compound; space group; system; theory; remark; formation enthalpy [eV per atom]
ScBiSb2Se2Te4; -; 2D sheet; DFT-PBE; -; -0.49
tetragonal Li4RhH4; I4/m, tetragonal; -; DFT (r2SCAN); doubtful: it includes the strain energy of another functional's geometry; -0.46